Simulation summary

CeSF (P4/nmm, No. 129); HSE12s (remark: doubtful: the run may have ended in a false, metastable or unconverged electronic or spin state); largest local magnetic moment (spin contribution) 0.890 μB
Cu₃NiO₆ (Cmmm, No. 65), Mn-for-Cu substitution (site 1 of 2), 1 in 9; r2SCAN (remark: doubtful: two programs disagree under PBEsol); largest local magnetic moment (spin contribution) 3.208 μB
Ni₂Pt₄Fe₃(100) surface (C2/m, No. 12), 7.8 Å film; PBEsol (remark: doubtful: the result may have an error that comes from the set-up or the analysis); largest local magnetic moment (spin contribution) 3.070 μB
VCaAs₂O₈ (C2/m, No. 12); HSEsol; largest local magnetic moment (spin contribution) 0.850 μB
RhOsBa₂O₆ (R3̄, No. 148); HSE06; largest local magnetic moment (spin contribution) 2.033 μB
Fr2Ni3S4 (Fmmm), (110) surface, 10.1 Å film; HISS; largest local magnetic moment (spin contribution) 0.825 μB
CrTi₃N₄ (Pmmm, No. 47), neutral H in an interstitial position, 32-atom cell; HSE06; largest local magnetic moment (spin contribution) 2.381 μB
Zn₈K₄SrRb₁₁Ge₈ (Cm, No. 8); PBEsol (remark: doubtful); largest local magnetic moment (spin contribution) 0.015 μB